| Compound | System | Theory | Remark | Total mass-weighted distortion ΔQ (0/-1) [amu^½ Å] | Maximum ionic displacement between the 0 and -1 charge states [Å] |
|---|---|---|---|---|---|
| germanium (Ge) | H interstitial, total magnetization (μB): 1 for q = 0, 0 for q = -1, metastable minimum for q = 0 | HISS | one charge is never the lowest (negative U) | 2.47 | 0.23 |